Computed values

| formula | space group | theory | Drude plasma energy ħΩ_p [eV] | root-mean-square Fermi velocity [×10⁵ m/s] | ρλ [×10⁻¹⁶ Ω m²] | ħω_p,min [eV] | maximum Drude plasma frequency [eV] | ρλ product along the best axis [×10⁻¹⁶ Ω m²] |
|---|---|---|---|---|---|---|---|---|
| orthorhombic Ba4PtAg3 | Pmm2, orthorhombic | r2SCAN | 3.10 | 4.23 | 23.2 | 2.14 | 3.62 | 18.1 |